monoclinic ordered Ti0.5Zr0.5Si (C2/m, no. 12)
functional: DFT-r2SCAN
mean distance from the Zr site to its 12 nearest neighbours: 2.864 Å

monoclinic Pd10TaZr (C2/m, no. 12)
functional: DFT-r2SCAN
mean distance from the Zr site to its 12 nearest neighbours: 2.790 Å